{"compound": "SrC2O2N2", "space_group": "C2", "method": "r2SCAN+rVV10", "average volume per atom [A^3/atom]": 11.7}
{"compound": "lithium hexafluoroferrate", "space_group": "No. 148", "method": "r2SCAN+rVV10", "largest atomic magnetic moment [μB]": 4.02, "J_s [T]": 0.00, "energy by which FM order is favored over the best competing order [meV per magnetic atom]": -1}
{"compound": "TaVN", "space_group": "No. 156", "method": "r²SCAN", "magnetic moment per atom [μ_B/atom]": 0.00}
{"compound": "SrFe2O4", "space_group": "No. 63", "method": "r2SCAN+U", "E_f [eV/atom]": -2.08}